Simulation summary

At the r²SCAN level, Hf2CoN2 (space group I4/mmm) (remark: doubtful) shows a net magnetic moment μ of 0.16 μ_B/atom. According to r²SCAN, HfZrMoTiO8 (space group P222) has a net magnetic moment μ of 0.17 μ_B/atom. At the r²SCAN level, Mn4GaAl3 (space group Pmmm) (magnetic moments reversed on every other (100) plane) shows a net magnetic moment μ of 0.00 μ_B/atom. According to LDA+U, Lu3Co2Zn (space group P4/mmm) has a net magnetic moment μ of 0.00 μ_B/atom. At the PBEsol level, CrPt5P (space group P4/mmm) (spins alternating (110) planes) shows a net magnetic moment μ of 0.00 μ_B/atom. According to LDA, Ag2AlFeCl6I2 (space group P1) (spins ferromagnetic) has a net magnetic moment μ of 0.42 μ_B/atom. At the AM05 level, Ba3FeSn2O9 (space group P-3m1) (at 5 GPa) shows a net magnetic moment μ of 0.27 μ_B/atom. At the BEEF-vdW level, GdCoPbSi2 (space group Aem2) shows a net magnetic moment μ of 1.38 μ_B/atom. At the r²SCAN level, MnPtNiGa (space group F-43m) (pressure: 4 GPa) shows a net magnetic moment μ of 1.12 μ_B/atom. At the TASK level, Ba2ScFeO6 (space group Fm-3m) shows a net magnetic moment μ of 0.30 μ_B/atom. According to r²SCAN, Fe4PtNi (space group Cmmm) (biaxially strained by +1.6% in the (001) plane) has a net magnetic moment μ of 2.05 μ_B/atom. At the PBEsol+SOC level, L12 Ni3Fe (space group Pm-3m) (+1.5% biaxial strain in the (111) plane) shows a net magnetic moment μ of 1.18 μ_B/atom. Experiment gives unstrained Ni3Fe (Cu3Au type, Pm-3m) a saturation moment per atom of 1.2 μB (0 K, ordered state). At the HSE06 level, Mn2NiO8 (space group P-3) (parallel spin configuration) shows a net magnetic moment μ of 0.18 μ_B/atom. At the r²SCAN level, Co9ZnGa2 (space group P4/mmm) (-4.5% biaxial strain parallel to (001), zero out-of-plane strain) shows a net magnetic moment μ of 1.12 μ_B/atom. According to rev-vdW-DF2, CuSn2Zn3O6 (space group P4mm) has a net magnetic moment μ of 0.02 μ_B/atom. According to r²SCAN, Sr2Fe2Ti4O13 (space group C2/m) has a net magnetic moment μ of 0.00 μ_B/atom.